| Formula | Symmetry | System | Method | Remark | Result |
|---|---|---|---|---|---|
| cubic NiLiK2F6 | #225 | Sr_K, 1/6 substitution | DFT (PBEsol) | - | substitution energy -4.28 eV |
| rhombohedral IrCaSr3O6 | #167 | N_O, 1/24 substitution | HSE06 hybrid DFT | - | net spin moment of the cell 5 μB; largest spin moment on one atom 0.835 μB |
| tetragonal Ir5Ge7 | #107 | V_Ge (q = 0) (5-fold site), cell size N_atoms = 36 | SG4 | - | density of states within about 0.4 eV of the Fermi level 0.367 states/eV per atom |
| tetragonal Sn2Rh2Sr | #129 | - | DFT (PBEsol) | - | lowest optical phonon at the zone centre (negative if imaginary) 48.13 cm⁻¹ |
| trigonal WTaS2Te2 | #156 | Sb_Te (site 2 of 4), 1/12 substitution | OFR2 | doubtful: the average over energy may be far from the value at the Fermi level itself, and can even change the other way | density of states within about 0.4 eV of the Fermi level 0.496 states/eV per atom |
| ScIrSn | P4/nmm | - | LAK | - | density of states within about 0.4 eV of the Fermi level 0.296 states/eV per atom |
| tetragonal PdRhSrP2(1 0 0) surface | #119 | 8.3 Å slab | OFR2 | - | work function 3.61 eV |
| hexagonal Al3Ag2La | #191 | V_Ag (q = 0), 36-atom simulation cell, with respect to the elemental phases | BLYP | doubtful: it includes the strain energy of another functional's geometry | formation energy 0.08 eV |
| hexagonal ordered Sn0.5Ge0.25Si0.25 | #186 | - | DFT-LDA | - | density of states within about 0.4 eV of the Fermi level 0.227 states/eV per atom |
| rhombohedral Sn2Ge4Te7 | #166 | In_Ge (site 2 of 2), 1/16 substitution | r2SCAN+rVV10 | - | lattice constant a 4.193 Å; lattice constant c 74.02 Å; mean distance from the doped site to its 3 nearest neighbours 2.885 Å; change in volume per atom 0.295 % |
| hexagonal Co3Ir3MoW | #187 | Pd_Co, 1/9 substitution | DFT (PBEsol) | - | substitution energy 0.24 eV |
| orthorhombic ordered Cd0.2Hg0.8Te(1 0 0) surface | #44 | 9.2 Å slab | HISS | doubtful: the cells may differ in a second way, such as a distortion that only some of them made, so their differences needn't come from the stated change | ionization potential 5.66 eV |
| monoclinic Ga2In2P3As(0 1 0) surface | #8 | 6.0 Å slab | r2SCAN meta-GGA | - | ionization potential 5.68 eV |
| monoclinic Al2GaAu3 | #11 | Ga_Al (q = 0) (8-fold site), cell size N_atoms = 24 | r2SCAN meta-GGA | - | density of states within about 0.4 eV of the Fermi level 0.255 states/eV per atom |
| tetragonal AgRaLiAs2(1 0 0) surface | #119 | 6.9 Å slab | DFT (PBEsol) | - | surface energy 0.75 J/m² |
| triclinic NiTeBr | #2 | - | PBEsol+DMFT | - | largest lasting moment of a d shell in the paramagnet 0.191 μB; largest instantaneous moment of a d shell 1.015 μB; mass enhancement of the quasiparticles 1.352 |
| trigonal Mo4W2Nb3(10-10) surface | #164 | 7.8 Å slab | HSE06 hybrid DFT | doubtful: it includes the strain energy of another functional's geometry | surface energy 3.43 J/m² |
| spinel Ni2GeO4 | - | Rh_Ni, 1/8 substitution | vdW-DF | - | net spin moment of the cell 13 μB; largest spin moment on one atom 1.565 μB |
| monoclinic ScSeS(1 0 0) surface | #4 | 14.7 Å slab | r2SCAN+D3(BJ)-ATM | doubtful: the cells may differ in a second way, such as a distortion that only some of them made, so their differences needn't come from the stated change | calculated smallest direct gap 0.899 eV |
| orthorhombic MoTi2C3 | #62 | - | r2SCAN meta-GGA | - | lattice constant a 6.126 Å; lattice constant b 4.331 Å; lattice constant c 9.180 Å; density 6.210 g/cm³; mean distance to the nearest neighbour 2.123 Å; shortest distance between two atoms 2.082 Å |
| orthorhombic SnSr2S3Se | #40 | H_i (q = 0), cell size N_atoms = 28 | r2SCAN meta-GGA | - | calculated widest gap near the Fermi level 1.250 eV; calculated gap between filled and empty levels 0.530 eV |
| tetragonal AlNi4La2P3 | #115 | - | r2SCAN meta-GGA | - | density of states within about 0.4 eV of the Fermi level 0.540 states/eV per atom |
| trigonal Ti2HfC2N(11-20) surface | #156 | 4.7 Å slab | r2SCAN meta-GGA | - | surface energy 3.72 J/m² |
| Al2NiRh | - | thin film exposing the (110) face, thickness: approx. 12 Å | DFT (PBEsol) | - | calculated band gap 0.00 eV |
| orthorhombic Ir3Co3Cr2 | #69 | - | r2SCAN+rVV10 | doubtful | volume 12.6 Å³ per atom |
| trigonal Pt5SSe4Te5 | #156 | V_Te (q = 0) (site 4 of 5), 45-atom simulation cell, with respect to the elemental phases | r2SCAN meta-GGA | doubtful: it includes the strain energy of another functional's geometry | formation energy 1.08 eV |
| tetragonal NiPd2(1 0 0) surface | #139 | 5.4 Å slab | DFT (PBEsol) | - | net magnetic moment 0.54 μB per atom |
| W3MoSe7Te | Pm | - | r2SCAN+D3(BJ)-ATM | - | calculated widest gap near the Fermi level 1.047 eV; calculated gap between filled and empty levels 1.047 eV |
| orthorhombic Ti3B4 | #71 | - | PET-OMAD-S (machine-learned potential) | - | formation energy -1.00 eV per atom |
| hexagonal Al3CuNi2Y3 | #189 | - | MACE-MPA-0 (machine-learned potential) | - | shear modulus (Hill average) 41.65 GPa; Young's modulus (Hill average) 107.1 GPa; elastic constant C11 131.4 GPa; elastic constant C12 51.28 GPa; elastic constant C13 69.08 GPa; elastic constant C33 108.6 GPa |
| rhombohedral WS2 | - | nanosheet, 1 monolayer | rev-vdW-DF2 | - | formation energy -0.91 eV per atom |
| orthorhombic Be2SbN3 | #36 | - | r2SCAN meta-GGA | - | volume 9.7 Å³ per atom |